Simulation summary

Ti2B3 (Cmcm) / DFT-r2SCAN / rms displacement at 298 K (Ti, a): 0.048 Å / rms displacement at 298 K (Ti, b): 0.047 Å / rms displacement at 298 K (Ti, c): 0.048 Å / rms displacement at 298 K (B, a): 0.062 Å / rms displacement at 298 K (B, b): 0.057 Å / rms displacement at 298 K (B, c): 0.054 Å
Li2Cu3(SeO3)2(SeO4)2 (C2/c) / DFT-r2SCAN / rms displacement at 298 K (Se, a): 0.093 Å / rms displacement at 298 K (Se, b): 0.093 Å / rms displacement at 298 K (Se, c): 0.102 Å / rms displacement at 298 K (O, a): 0.111 Å / rms displacement at 298 K (O, b): 0.110 Å / rms displacement at 298 K (O, c): 0.129 Å
Sc3FeC4 (Immm) / DFT-r2SCAN / rms displacement at 298 K (C, a): 0.070 Å / rms displacement at 298 K (C, b): 0.060 Å / rms displacement at 298 K (C, c): 0.065 Å
Bi6RuO12 (P-1) / DFT-r2SCAN / rms displacement at 298 K (O, a): 0.117 Å / rms displacement at 298 K (O, b): 0.116 Å / rms displacement at 298 K (O, c): 0.115 Å